Simulation summary

gamma-tin nitride by DFT-PBEsol (remark: doubtful) => hole mass (harmonic mean over directions) 0.814 m_e
Ta3W2Ru intermetallic in P4/mmm by optB88-vdW => density of states within about 0.2 eV of the Fermi level 0.562 states/eV per atom
ordered Ta0.5Nb0.5WSe4 in P3m1, neutral v_{Se} center (site 1 of 8), 36-atom cell, from the pure elements by DFT-r2SCAN (remark: doubtful: it includes the strain energy of another functional's geometry) => formation energy 2.42 eV
Nb4W3 in Cm by DFT-HSE06 => density of states within about 0.2 eV of the Fermi level 0.679 states/eV per atom
Ge9Si7 in P3m1, Sb substituting for Ge (site 6 of 9), 1 in 27 by optPBE-vdW (remark: doubtful: it includes the strain energy of another functional's geometry) => substitution energy 1.06 eV
FePd5 intermetallic in Cmmm by MEAM (force field) (remark: without LO-TO splitting) => highest zone-center phonon frequency 198 cm⁻¹
HfTaAl4 intermetallic in F-43m, Ti_{Hf} center, 1 in 4 by DFT-PBEsol => reflectance at 589 nm 56.01 %, refractive index at 589 nm 4.160, extinction coefficient at 589 nm 3.347, refractive index at 193 nm 1.337, extinction coefficient at 193 nm 2.779
PdAuAgCu intermetallic in P4mm by v2-sregTM => density of states within about 0.2 eV of the Fermi level 0.304 states/eV per atom, mean Fermi velocity 8.729 10⁵ m/s
(100)-oriented Mg2CdS2Se surface in Cmc21, 18.5 Å film by optB86b-vdW => electron affinity 3.78 eV
ordered HfS0.5Se1.5 in Pmn21 by HSE06+D3 => volume 25.2 Å³ per atom
Pt2Cu5Zn intermetallic in Pbam, neutral v_{Zn} center, 32-atom cell, from the pure elements by DFT-PBEsol => formation energy 2.27 eV
scandium platinum copper silicide Sc2Pt3CuSi4 in P-4m2 by DFT (LDA) => density of states within about 0.4 eV of the Fermi level 0.455 states/eV per atom